First-principles data

When an O atom (bonded to 3 In and 1 Ga; 3.85 Å from the defect) at an O vacancy holding two H (charge +2; as one H on metal and a hydroxyl; the missing O was bonded to 4 In; nearest metals In at 2.1 Å, In at 2.2 Å, In at 2.5 Å, In at 2.6 Å and Ga at 3.6 Å) in amorphous In-Ga oxide (In:Ga = 2:1) is calculated with HSE06 on r2SCAN geometries (remark: such values missed their lab check; a learned potential made the glass), the quadrupole coupling C_Q of ¹⁷O is -3.16 MHz.
We ran LAK on r2SCAN geometries on an O atom (bonded to 3 Ga; 3.69 Å from the defect) at an O vacancy (charge 0; the missing O was bonded to 2 Ga and 1 Zn; nearest metals Ga at 1.5 Å, Ga at 1.6 Å, Zn at 2.7 Å, Ga at 3.0 Å and Ga at 3.5 Å) in amorphous In-Ga-Zn oxide (In:Ga:Zn = 1:4:1) (remark: such values missed their lab check; a learned potential made the glass) and found that its quadrupole coupling C_Q of ¹⁷O is 4.95 MHz.
When an O atom (bonded to 1 Ga and 3 Zn; 3.94 Å from the defect) at interstitial H (charge +1; as a hydroxyl; nearest metals Zn at 2.5 Å, Ga at 2.5 Å, Zn at 2.6 Å, Zn at 2.9 Å and Zn at 3.1 Å) in amorphous Ga-Zn mixed oxide with a molar Ga-to-Zn ratio of 1:2 is calculated with LAK on r2SCAN geometries (remark: such values missed their lab check; a learned potential made the glass), the quadrupole coupling C_Q of ¹⁷O is 2.33 MHz.
We ran r²SCAN on an O atom (neighbours Ga at 1.85 Å (which has 4 O), Zn at 1.93 Å (4 O), Zn at 2.08 Å (4 O); 2.67 Å from the defect) at interstitial H (charge -1; as H on metal; nearest metals Zn at 1.6 Å, Zn at 1.7 Å, Zn at 2.8 Å, Zn at 3.1 Å and Zn at 3.2 Å) in amorphous Ga-Zn mixed oxide with a molar Ga-to-Zn ratio of 1:5 (remark: such values missed their lab check; a learned potential made the glass; usually not the lowest form at this charge; includes a lasting rearrangement of the glass) and found that its quadrupole coupling C_Q of ¹⁷O is 5.43 MHz and its field-gradient asymmetry η is 0.72.
When an O atom (neighbours Ga at 1.80 Å (which has 4 O), Ga at 1.91 Å (5 O), Ga at 1.96 Å (4 O); 2.47 Å from the defect) at an O vacancy holding two H (charge 0; as two H on metals; the missing O was bonded to 2 Ga and 1 Zn; nearest metals Ga at 1.7 Å, Zn at 1.8 Å, Ga at 2.1 Å, Ga at 3.0 Å and Ga at 3.3 Å) in amorphous Ga-Zn oxide (Ga:Zn = 2:1) is calculated with r²SCAN (remark: such values missed their lab check; a learned potential made the glass), the quadrupole coupling C_Q of ¹⁷O is 5.29 MHz and the field-gradient asymmetry η is 0.60.
When an O atom (bonded to 1 In, 1 Ga and 2 Zn; 2.67 Å from the defect) at interstitial H (charge -1; as H on metal; nearest metals Ga at 1.6 Å, In at 2.3 Å, Zn at 2.7 Å, In at 2.8 Å and In at 3.3 Å) in amorphous In-Ga-Zn-O (In:Ga:Zn = 3:2:1) is calculated with HSE06 on r2SCAN geometries (remark: such values missed their lab check; a learned potential made the glass; usually not the lowest form at this charge), the quadrupole coupling C_Q of ¹⁷O is -1.71 MHz.
When an O atom (bonded to 3 In and 1 Zn; 3.10 Å from the defect) at an O vacancy (charge 0; the missing O was bonded to 4 In; nearest metals In at 1.8 Å, In at 2.1 Å, In at 2.2 Å, In at 2.8 Å and In at 3.5 Å) in amorphous In-Ga-Zn-O (In:Ga:Zn = 4:1:1) is calculated with LAK on r2SCAN geometries (remark: such values missed their lab check; a learned potential made the glass; includes a lasting rearrangement of the glass), the quadrupole coupling C_Q of ¹⁷O is -2.68 MHz.
When an O atom (bonded to 2 In and 2 Ga; 3.65 Å from the defect) at interstitial H (charge -1; as a hydroxyl; nearest metals Zn at 2.3 Å, In at 2.5 Å, Zn at 2.6 Å, In at 2.8 Å and In at 2.8 Å) in amorphous In-Ga-Zn oxide (In:Ga:Zn = 2:1:3) is calculated with LAK on r2SCAN geometries (remark: such values missed their lab check; a learned potential made the glass; it may ionize in a larger cell; metals trap two of the electrons, and in HSE06 such forms are almost never as stable as charge +1), the quadrupole coupling C_Q of ¹⁷O is 2.43 MHz.
When an O atom (bonded to 2 In and 1 Ga; 2.71 Å from the defect) at an O vacancy with one H 2.5 Å away (charge -1; as H on metal; the missing O was bonded to 3 In and 1 Ga; the metals nearest to the vacant site are Ga at 1.6 Å, In at 2.1 Å, In at 2.2 Å, In at 2.4 Å and In at 3.6 Å) in amorphous In-Ga-Zn oxide (In:Ga:Zn = 10:1:1) is calculated with HSE06 on r2SCAN geometries (remark: such values missed their lab check; a learned potential made the glass; the structure isn't a minimum in HSE06; metals trap two of the electrons, and in HSE06 such forms are almost never as stable as charge +1), the quadrupole coupling C_Q of ¹⁷O is 3.84 MHz.
We ran HSE06 on r2SCAN geometries on an O atom (of a hydroxyl; neighbours Ga at 1.89 Å (which has 4 O), Ga at 1.89 Å (3 O); H at 0.973 Å; 0.97 Å from the defect) at an O vacancy holding two H (charge +2; as one H on metal and a hydroxyl; the missing O was bonded to 3 Ga; nearest metals Ga at 1.8 Å, Ga at 2.0 Å, Ga at 2.2 Å, Ga at 3.1 Å and Zn at 3.6 Å) in amorphous Ga-Zn mixed oxide with a molar Ga-to-Zn ratio of 5:1 (remark: such values missed their lab check; a learned potential made the glass) and found that its quadrupole coupling C_Q of ¹⁷O is 8.30 MHz and its field-gradient asymmetry η is 0.50.
We ran HSE06 on r2SCAN geometries on an O atom (bonded to 1 In, 2 Ga and 1 Zn; 3.42 Å from the defect) at an O vacancy holding two H (charge +2; as one H on metal and a hydroxyl; the missing O was bonded to 3 In and 1 Zn; nearest metals In at 2.2 Å, In at 2.4 Å, Zn at 2.5 Å, In at 3.1 Å and In at 3.2 Å) in amorphous In-Ga-Zn-O (In:Ga:Zn = 1:3:6) (remark: such values missed their lab check; a learned potential made the glass) and found that its quadrupole coupling C_Q of ¹⁷O is -1.81 MHz.
We ran HSE06 on r2SCAN geometries on an O atom (bonded to 2 In and 2 Zn at 1.97 to 2.06 Å) in amorphous In-Ga-Zn oxide (In:Ga:Zn = 5:1:3) (defect-free, quenched sample 6) (remark: such values missed their lab check; a learned potential made the glass) and found that its quadrupole coupling C_Q of ¹⁷O is -2.05 MHz.